Computed values

Crystal & Case & Functional & Remark & Energy of the transition state less that on the clean surface, both relative to the gas [eV] \\
\hline
N2H4* → NH2NH* + H* step on iridium(111) carrying 2.5 preadsorbed N,N'-dimethylacetamidinate (Me-amd) ligands per nm² & 1.61 nm² cell, Me-amd: N,N'-dimethylacetamidinate & r2SCAN+rVV10//rev-vdW-DF2 & the same calculation in rev-vdW-DF2 missed its lab check on clean surfaces' barriers; the clean surface's cell may differ in width & 0.51 \\